Calculated properties

At the PBEsol+DMFT level, RuCs2Cl6 in #225 shows a maximum long-time d-shell magnetic moment in the paramagnetic phase of 1.756 μ_B and a largest instantaneous d-shell magnetic moment of 2.136 μ_B.

According to PBEsol, AlRuCaBaO6 in #216 (remark: not the ground state) has a K_0 of 176 GPa.

According to r2SCAN, Bi2Rh2Sr in #11 has a unit-cell parameter a of 4.861 Å, a b of 4.787 Å, a length of lattice vector c of 10.43 Å, a density ρ of 9.740 g cm⁻³, a mean nearest-neighbour distance of 2.799 Å and a lattice angle β of the conventional cell of 92.08 °.

According to r2SCAN, La substituting for Y in YZnIn2 in P4/mmm (1 in 8) has a D(E) averaged from about 0.4 eV below to about 0.4 eV above E_F of 0.354 states/eV per atom.